{"formula": "Ge", "case": "Hf substitutional (HfGe), q = 0, Hf displaced into an interstitial–vacancy-like geometry, n_def = 1 × 10²⁰ cm⁻³", "xc": "r²SCAN + T-matrix and Boltzmann transport", "remark": "this method missed its lab check; rough, as its electronic state depends on the k-points", "relative lowering of the 300 K lattice thermal conductivity [%]": 72, "increase in thermal resistivity at 300 K [m K/kW]": 42}
{"formula": "wurtzite AlN", "sg": "P63mc", "case": "Sr on Al's site, charge -1, no free-carrier scattering, 1e20 defects/cm³, averaged over directions", "xc": "r²SCAN + T-matrix and Boltzmann transport", "remark": "this method missed its lab check on dopants that give free carriers; the defect's scattering is probably a little low", "relative lowering of the 300 K lattice thermal conductivity [%]": 67, "increase in thermal resistivity at 300 K [m K/kW]": 5.8}
{"formula": "baddeleyite-type HfO₂", "case": "Sn-for-Hf substitution (SnHf), charge state -2, free-carrier scattering neglected, defect concentration 1 × 10²⁰ cm⁻³, directionally averaged", "xc": "HSE06 (partly with r²SCAN force constants) + T-matrix and Boltzmann transport", "remark": "the same calculation in r2SCAN missed its lab check on dopants that give free carriers; the defect's scattering is probably a little low; the host's anharmonic force constants fit less well than usual", "relative lowering of the 300 K lattice thermal conductivity [%]": 17, "increase in thermal resistivity at 300 K [m K/kW]": 16}
{"formula": "InP", "case": "W-for-In substitution (WIn), 1 × 10^20 defects per cm^3, each with charge +1 and 2 unpaired electrons, no phonon scattering by free carriers", "xc": "HSE06 (partly with r²SCAN force constants) + T-matrix and Boltzmann transport", "remark": "the same calculation in r2SCAN missed its lab check on dopants that give free carriers; the defect's scattering is probably a little low; leaves out scattering by the defect's spin or reorientation", "relative lowering of the 300 K lattice thermal conductivity [%]": 47, "increase in thermal resistivity at 300 K [m K/kW]": 12}
{"formula": "Si", "case": "Sc substitutional (ScSi), -1 charge state, 1 × 10²⁰ defects per cm³, excluding phonon scattering by free carriers", "xc": "r²SCAN + T-matrix and Boltzmann transport", "remark": "this method missed its lab check on dopants that give free carriers; its structure depends on the supercell's size", "relative lowering of the 300 K lattice thermal conductivity [%]": 61, "increase in thermal resistivity at 300 K [m K/kW]": 9.3}
{"formula": "TeZn", "case": "Cd-for-Zn substitution (CdZn), defect conc. 1E20/cm³, charge 0", "xc": "PBEsol (partly with r²SCAN force constants) + T-matrix and Boltzmann transport", "remark": "the same calculation in r2SCAN missed its lab check; a lower structure may have been missed; this charge state may not be the stable one", "relative lowering of the 300 K lattice thermal conductivity [%]": 24, "increase in thermal resistivity at 300 K [m K/kW]": 15}
{"formula": "zinc-blende GaAs", "sg": "F-43m", "case": "vacancy on As's site, charge +3, no free-carrier scattering, 1e20 defects/cm³", "xc": "r²SCAN + T-matrix and Boltzmann transport", "remark": "this method missed its lab check on dopants that give free carriers; the defect's scattering is probably a little low; a lower structure may have been missed; this charge state may not be the stable one", "relative lowering of the 300 K lattice thermal conductivity [%]": 63, "increase in thermal resistivity at 300 K [m K/kW]": 40}
{"formula": "rutile O₂Sn", "sg": "#136", "case": "Al-for-Sn substitution (AlSn), charge state -1, free-carrier scattering neglected, defect concentration 1 × 10²⁰ cm⁻³, directionally averaged", "xc": "r²SCAN + T-matrix and Boltzmann transport", "remark": "this method missed its lab check on dopants that give free carriers; the defect's scattering is probably a little low", "relative lowering of the 300 K lattice thermal conductivity [%]": 18, "increase in thermal resistivity at 300 K [m K/kW]": 4.7}
{"formula": "rhombohedral GaInO₄Zn", "sg": "#160", "case": "Mg-for-Ga substitution (MgGa), orientationally averaged, ordered configuration, 1×10²⁰ cm⁻³ defects in the -1 charge state, without scattering by free carriers", "xc": "HSE06 (partly with r²SCAN force constants) + T-matrix and Boltzmann transport", "remark": "the same calculation in r2SCAN missed its lab check on dopants that give free carriers; the defect's scattering is probably a little low; the real, disordered material conducts heat much less well; probably a little high, from the phonon mesh", "relative lowering of the 300 K lattice thermal conductivity [%]": 4.1, "increase in thermal resistivity at 300 K [m K/kW]": 1.7}
{"formula": "cubic diamond (C)", "case": "Ba substitutional (BaC), defect conc. 1E20/cm³, charge 0", "xc": "r²SCAN + T-matrix and Boltzmann transport", "remark": "this method missed its lab check", "relative lowering of the 300 K lattice thermal conductivity [%]": 85, "increase in thermal resistivity at 300 K [m K/kW]": 2.3}
{"formula": "cubic BN", "case": "P-for-B substitution (PB), +2 charge state, 1 × 10²⁰ defects per cm³, excluding phonon scattering by free carriers", "xc": "r²SCAN + T-matrix and Boltzmann transport", "remark": "this method missed its lab check on dopants that give free carriers; the defect's scattering is probably a little low", "relative lowering of the 300 K lattice thermal conductivity [%]": 39, "increase in thermal resistivity at 300 K [m K/kW]": 0.80}
{"formula": "MgO", "case": "As-for-O substitution (AsO), 1 × 10^20 defects per cm^3, each with charge +1 and 2 unpaired electrons, no phonon scattering by free carriers", "xc": "HSE06 (partly with r²SCAN force constants) + T-matrix and Boltzmann transport", "remark": "the same calculation in r2SCAN missed its lab check on dopants that give free carriers; the defect's scattering is probably a little low; leaves out scattering by the defect's spin or reorientation", "relative lowering of the 300 K lattice thermal conductivity [%]": 37, "increase in thermal resistivity at 300 K [m K/kW]": 11}
{"formula": "3C-SiC", "sg": "F-43m", "case": "vacancy on C's site, charge +2, no free-carrier scattering, 1e20 defects/cm³", "xc": "r²SCAN + T-matrix and Boltzmann transport", "remark": "this method missed its lab check on dopants that give free carriers; the defect's scattering is probably a little low; may not be converged in the phonon mesh; a lower structure may have been missed; this charge state may not be the stable one", "relative lowering of the 300 K lattice thermal conductivity [%]": 54, "increase in thermal resistivity at 300 K [m K/kW]": 2.3}
{"formula": "GaN", "case": "La-for-Ga substitution (LaGa), direction-averaged, at a neutral defect density of 1e20 cm^-3", "xc": "HSE06 (partly with r²SCAN force constants) + T-matrix and Boltzmann transport", "remark": "the same calculation in r2SCAN missed its lab check; from a small supercell, whose images affect the defect strongly", "relative lowering of the 300 K lattice thermal conductivity [%]": 61, "increase in thermal resistivity at 300 K [m K/kW]": 6.6}
{"formula": "cubic AsB", "sg": "#216", "case": "Sb-for-As substitution (SbAs), defect conc. 1E20/cm³, charge 0", "xc": "PBEsol (partly with r²SCAN force constants) + T-matrix and Boltzmann transport", "remark": "the same calculation in r2SCAN missed its lab check", "relative lowering of the 300 K lattice thermal conductivity [%]": 82, "increase in thermal resistivity at 300 K [m K/kW]": 3.7}
{"formula": "AlAs", "case": "N-for-As substitution (NAs), defect conc. 1E20/cm³, charge 0", "xc": "r²SCAN + T-matrix and Boltzmann transport", "remark": "this method missed its lab check", "relative lowering of the 300 K lattice thermal conductivity [%]": 53, "increase in thermal resistivity at 300 K [m K/kW]": 11}